## cubic SrTiO3 (Pm-3m) with Cl on 4.17% of the O sites (2.1×10²¹ cm⁻³), periodic array of neutral dopants, at the undoped r2SCAN lattice, no spin-orbit coupling
LAK on r2SCAN geometries results
remark: not checked against measurements; forms that distort the whole host were lower
band velocity relative to the undoped band's (corrected for the array's band folding, at the Fermi surface): 1.02
spectral weight kept by the unfolded band (at the Fermi surface): 91 %
share of the band on Cl (at the Fermi surface): 0.9 %
share of the band on the replaced atom before doping (at the Fermi surface): 0.1 %

## 4H polytype of SiC (P6₃mc) with oxygen substituted for 2.78% of its carbon atoms (1.3×10²¹ dopants per cm³), ordered neutral k-site dopants, 4 Si neighbors, undoped-host lattice (r2SCAN), site sym. m, w/o SOC
HSE06 on r2SCAN geometries results
remark: not checked against measurements; another form is close in energy, and other methods may prefer it
band velocity relative to the undoped band's (corrected for the array's band folding, conduction band, at the level that one electron per dopant would reach): 0.88
spectral weight kept by the unfolded band (conduction band, at the level that one electron per dopant would reach): 74 %
share of the band on O (conduction band, at the level that one electron per dopant would reach): 1.2 %
share of the band on the replaced atom before doping (conduction band, at the level that one electron per dopant would reach): 1.3 %

## Ta-doped InGaZnO4 (R3m, 4% of In sites, 4.9×10²⁰ cm⁻³), host crystal with unmixed Ga and Zn layers at its undoped r2SCAN lattice constants, regularly spaced neutral dopants, without spin-orbit effects
TASK on r2SCAN geometries results
remark: not checked against measurements; the mass is rough, as the band is strongly mixed
band velocity relative to the undoped band's (corrected for the array's band folding, at the Fermi surface): 0.70

## AlSb (F-43m) with C on 6.25% of the Sb sites (1.1×10²¹ cm⁻³), periodic array of neutral dopants, at the undoped r2SCAN+rVV10 lattice, no spin-orbit coupling
r2SCAN results
remark: not checked against measurements
band velocity relative to the undoped band's (corrected for the array's band folding, at the Fermi surface): 0.99
spectral weight kept by the unfolded band (at the Fermi surface): 79 %
share of the band on C (at the Fermi surface): 0.7 %
share of the band on the replaced atom before doping (at the Fermi surface): 5.4 %

## Ce_Ti-doped cubic SrTiO3 (Pm-3m) at 6.25% Ti-site occupancy (1.0×10^21 cm^-3), periodic dopants in charge state q = 0, undoped lattice parameters from r2SCAN, w/o SOC
LAK on r2SCAN geometries results
remark: not checked against measurements; forms that distort the whole host were lower
band velocity relative to the undoped band's (corrected for the array's band folding, conduction band, at the level that one electron per dopant would reach): 1
spectral weight kept by the unfolded band (conduction band, at the level that one electron per dopant would reach): 71 %
share of the band on Ce (conduction band, at the level that one electron per dopant would reach): 0.5 %
share of the band on the replaced atom before doping (conduction band, at the level that one electron per dopant would reach): 6.0 %

## F-43m 3C-SiC with Ti impurities filling 6.25% of the Si sites (N_Ti = 3.0×10²¹ cm⁻³), periodic dopants in charge state q = 0, undoped lattice parameters from r2SCAN, w/o SOC
LAK on r2SCAN geometries results
remark: not checked against measurements
band velocity relative to the undoped band's (corrected for the array's band folding, conduction band, at the level that one electron per dopant would reach): 0.76
spectral weight kept by the unfolded band (conduction band, at the level that one electron per dopant would reach): 62 %
share of the band on Ti (conduction band, at the level that one electron per dopant would reach): 42 %
share of the band on the replaced atom before doping (conduction band, at the level that one electron per dopant would reach): 4.8 %

## InGaZnO4 (R3m) with W on 4% of the Zn sites (4.9×10²⁰ cm⁻³), crystal with Ga and Zn in separate layers, periodic array of neutral dopants, at the undoped r2SCAN lattice, site symmetry 3m, no spin-orbit coupling
LAK on r2SCAN geometries results
remark: not checked against measurements
band velocity relative to the undoped band's (corrected for the array's band folding, at the Fermi surface): 1.01
spectral weight kept by the unfolded band (at the Fermi surface): 97 %
share of the band on W (at the Fermi surface): 0.3 %
share of the band on the replaced atom before doping (at the Fermi surface): 0.3 %

## Mg-substituted AlP (F-43m, 3.12% Mg occupancy on the Al site, 7.6×10²⁰ cm⁻³), periodic dopants in charge state q = 0, undoped lattice parameters from r2SCAN, w/o SOC
LAK on r2SCAN geometries results
remark: not checked against measurements
band velocity relative to the undoped band's (corrected for the array's band folding, at the Fermi surface): 0.92
spectral weight kept by the unfolded band (at the Fermi surface): 77 %
share of the band on Mg (at the Fermi surface): 1.4 %
share of the band on the replaced atom before doping (at the Fermi surface): 0.5 %

## 4H polytype of SiC (P6₃mc) with cadmium substituted for 2.78% of its carbon atoms (1.3×10²¹ dopants per cm³), periodic neutral impurity centers of 3m symmetry, hexagonal site with a first shell of 4 Si, pristine r2SCAN lattice vectors, non-SOC calculation
LAK on r2SCAN geometries results
remark: not checked against measurements; another form is close in energy, and other methods may prefer it
band velocity relative to the undoped band's (corrected for the array's band folding, valence band, at the level that one hole per dopant would reach): 0.91
spectral weight kept by the unfolded band (valence band, at the level that one hole per dopant would reach): 77 %
share of the band on Cd (valence band, at the level that one hole per dopant would reach): 0.3 %
share of the band on the replaced atom before doping (valence band, at the level that one hole per dopant would reach): 2.1 %

## GaN (space group P63mc) with 1.39% Bi occupancy of the N sites (6.1×10²⁰ Bi atoms per cm³), periodic dopants in charge state q = 0, undoped lattice parameters from r2SCAN, w/o SOC
LAK on r2SCAN geometries results
remark: not checked against measurements
band velocity relative to the undoped band's (corrected for the array's band folding, conduction band, at the level that one electron per dopant would reach): 1
spectral weight kept by the unfolded band (conduction band, at the level that one electron per dopant would reach): 94 %
share of the band on Bi (conduction band, at the level that one electron per dopant would reach): 0.7 %
share of the band on the replaced atom before doping (conduction band, at the level that one electron per dopant would reach): 0.9 %

## Hf-doped InGaZnO4 (R3m, 4% of Zn sites, 4.9×10²⁰ cm⁻³), host crystal with unmixed Ga and Zn layers at its undoped r2SCAN lattice constants, regularly spaced neutral dopants, without spin-orbit effects
LAK on r2SCAN geometries results
remark: not checked against measurements
band velocity relative to the undoped band's (corrected for the array's band folding, at the Fermi surface): 1
spectral weight kept by the unfolded band (at the Fermi surface): 98 %
share of the band on Hf (at the Fermi surface): 0.3 %
share of the band on the replaced atom before doping (at the Fermi surface): 0.3 %

## GaAlAs2 in the P-4m2 structure with 3.12% substitution of As by Te (6.8×10²⁰ cm⁻³), atomically ordered alloy, neutral dopants on a regular lattice, r2SCAN cell of the dopant-free crystal, SOC off
LAK on r2SCAN geometries results
remark: not checked against measurements
band velocity relative to the undoped band's (corrected for the array's band folding, at the Fermi surface): 1
spectral weight kept by the unfolded band (at the Fermi surface): 98 %
share of the band on Te (at the Fermi surface): 2.9 %
share of the band on the replaced atom before doping (at the Fermi surface): 1.1 %